Computed values

compound	symmetry	system	functional	result
NiAs-type TiSb	P63/mmc	-	DFT-PBE	electronic DOS in a window of about ±0.2 eV centered on the Fermi energy 0.879 states/eV per atom
VPtS2Se2	C2/m	+3% uniaxial strain along [001], other dimensions held	r2SCAN+rVV10	electronic DOS in a window of about ±0.2 eV centered on the Fermi energy 0.388 states/eV per atom; spin polarization near the Fermi level 56.74 %; largest local magnetic moment (spin contribution) 1.470 μ_B